{"compound": "HF-induced splitting of the Si–N bond in a water-solvated silicon nitride cluster (Si(NH2)3-NHSiH3)", "system": "associative pathway, 3 additional explicit waters, etchant concentration 1 mol/L", "method": "DLPNO-CCSD(T)/CBS//B3LYP-D4 plus ωB97M-V/SMD solvation", "remark": "this method missed its lab check; in ωB97M-V/SMD it lies below a neighboring minimum, so is no barrier from that side", "G_rel of the 2nd TS (H transfer, 25 °C, reference: reactants at infinite separation) [kJ/mol]": 9.1, "ΔG_TS4 relative to the sum of the isolated reactants (Si-N scission, T = 25 °C) [kJ/mol]": -3.6}
{"compound": "an isolated pair of neutral Si and Rb atoms", "system": "lowest electronic state found, relative to the separate atoms", "method": "scalar-relativistic LDA", "remark": "not checked against measurements", "pair potential V(r) at r = 0.2 Å [eV]": 9728.8, "pair potential V(r) at r = 0.25 Å [eV]": 6021.7, "pair potential V(r) at r = 0.3 Å [eV]": 3915.1, "pair potential V(r) at r = 0.35 Å [eV]": 2677.0, "pair potential V(r) at r = 0.4 Å [eV]": 1916.4, "pair potential V(r) at r = 0.45 Å [eV]": 1420.2}
{"compound": "the reaction CCH2CHCCCH2CHC* → CCHCH2CCCHCHC* + H* on Ir(111)", "method": "harmonic transition-state theory on rev-vdW-DF2", "remark": "this method missed its lab check on barriers", "log10 of the forward rate constant in s⁻¹ at 200 °C": 4.7, "log10 of the forward rate constant in s⁻¹ at 300 °C": 6.2, "log10 of the forward rate constant in s⁻¹ at 400 °C": 7.3, "log10 of the site-normalized backward rate constant in s⁻¹ at unit coverages, 300 °C": 3.1}
{"compound": "zincblende GeSi", "system": "aluminum interstitial, ordered approximant, net defect charge +1 e, 1×10²⁶ defects/m³, e-ph scattering omitted", "method": "r2SCAN + T-matrix and Boltzmann transport", "remark": "this method missed its lab check on dopants that give free carriers; the real, disordered material conducts heat much less well", "phonon heat conductivity at a temperature of 200 K [W/(m·K)]": 100, "phonon heat conductivity at a temperature of 400 K [W/(m·K)]": 55.8, "phonon heat conductivity at a temperature of 600 K [W/(m·K)]": 40.3}
{"compound": "gaseous In(NEtMe)2", "system": "name: bis(ethylmethylamido)indium", "method": "binary-encounter-Bethe (BEB) theory on Hartree-Fock orbitals with an ωB97M-V threshold", "remark": "not checked against measurements; its ionization threshold is unsure", "total electron impact ionisation cross-section at 50 eV [Å²]": 23.4, "total electron impact ionisation cross-section at 70 eV [Å²]": 25.0, "total electron impact ionisation cross-section at 100 eV [Å²]": 24.4, "total electron impact ionisation cross-section at 200 eV [Å²]": 19.6, "total electron impact ionisation cross-section at 500 eV [Å²]": 11.7, "total electron impact ionisation cross-section at 1000 eV [Å²]": 7.13}
{"compound": "gas-phase EI fragmentation pathway RuFCl + e⁻ → RuF + Cl⁺ + 2e⁻", "method": "CCSD(T)//ωB97X-D3(BJ)", "remark": "not checked against measurements", "thermochemical reaction threshold ΔE(0 K) [eV]": 17.27}
{"compound": "gas-phase electron-impact dissociative ionization e + Mo(CO)(PF3) → Mo(CO)⁺ + PF3 + 2e", "method": "PBE0-D3(BJ)//ωB97X-D3(BJ)", "remark": "not checked against measurements; a ground state's spin is unsure", "thermochemical reaction threshold ΔE(0 K) [eV]": 8.03}
{"compound": "Rh", "space_group": "Fm-3m", "system": "substitutional iodine impurity", "method": "r²SCAN", "ΔV_rel, 216-site supercell [Å³]": 8.1, "nearest defect atom–Rh distance [Å]": 2.75, "net atomic charge of the I defect atom from Bader analysis [e]": 0.26}
{"compound": "F interstitial defect in amorphous In2O3", "system": "fluoride site in the -1 state, F bound to 2 In (2.15, 2.19 Å), E_F at the CB edge, ref. ½F2", "method": "HISS", "remark": "a learned potential made the glass; not checked against measurements; one site in one model", "formation energy in charge state -1 [eV]": -3.06}
{"compound": "O site occupied by Cl in a stack of amorphous SiO2 between two Ru(0001) contacts with an extra 1.1 O per nm²", "system": "within the amorphous SiO2 layer, d = 9.8 Å from the electrode's outermost plane, interface 2, 2 Si neighbours, 10.5×10¹³ cm^-2", "method": "r²SCAN", "remark": "one site in one model; the defect moves or rebonds away from this site; a lone defect's would differ; not checked against measurements", "defect formation energy, E_F set by the metal electrode, μ from the total energies of the Cl2 and O2 molecules [eV]": 5.02}
{"compound": "free pair of neutral xenon and tantalum atoms", "system": "most stable electronic state found within the spin-unrestricted approach", "method": "scalar-relativistic CCSD(T)", "remark": "unlike r2SCAN's", "2M_S at R = 1.8 Å": 3, "2M_S at R = 2 Å": 3, "2M_S at R = 2.2 Å": 3, "2M_S at R = 2.4 Å": 3, "2M_S at R = 2.6 Å": 3, "2M_S at R = 2.8 Å": 3}
{"compound": "hexagonal GaN", "system": "niobium on the gallium site, total spin moment of 1 μB in the +1 charge state and 2 μB in the 0 charge state", "method": "HSE06", "transition level ε(1+/0) measured from the VBM [eV]": 3.04, "transition level ε(1+/0) measured down from the CBM [eV]": 0.17}